crystal, symmetry, theory, density [g/cm³], energy above competing phases [meV/atom], cohesive energy [eV/atom]
BaPb3S4, Pm-3m, r2SCAN+rVV10, 6.62, 18, 4.08